| formula | case | method | substitution energy [eV] |
|---|---|---|---|
| orthorhombic CaGe2O5 | nickel at the germanium position (NiGe) (6-fold site), 1 in every 8 substituted | DFT-HSE06 | 3.13 |
| tetragonal AgInS2 | aluminum at the indium position (AlIn), 1 in every 8 substituted | TM | -1.28 |